Calculated properties

With DD-PBE0 on HSE06 geometries, we obtain for substitutional Ag in cubic diamond (C) (charge 0, spin 3/2, about Td symmetry, nucleus: C with 4 C at 1.54 to 1.56 Å, 2.96 Å from the atom with the most spin, mean of 12 alike) an isotropic ¹³C hyperfine coupling a of 3.53 MHz, an axial ¹³C hyperfine coupling b (A∥ = a + 2b) of -0.41 MHz and a net spin on the atom (in its Voronoi cell) of 0.015 electrons.
With r2SCAN on HSE06 geometries, we obtain for Co on Si's site in 3C-SiC in F-43m (3C polytype, charge -1, spin 2, about D2d symmetry, nucleus: C with 4 Si at 1.87 to 1.89 Å, 4.77 Å from the atom with the most spin, mean of 8 alike) (remark: in a test radical the isotropic part was over 25% off the all-electron value) an isotropic ¹³C hyperfine coupling a of 3.13 MHz and an axial ¹³C hyperfine coupling b (A∥ = a + 2b) of 0.57 MHz.